DFT results

## gallium vacancy near the heterointerface of pseudomorphic Al$_{0.5}$Ga$_{0.5}$N grown on GaN(0001), 1.0 Å into the GaN from interface 1, the Ga face, (0001), of GaN against Al0.5Ga0.5N, at a site bonded to 4 N
hybrid DFT (HSE06) results
remark: one site in one model; this method missed its lab check
14N isotropic hyperfine interaction at the main spin-bearing atom, charge state -1: 18.8 MHz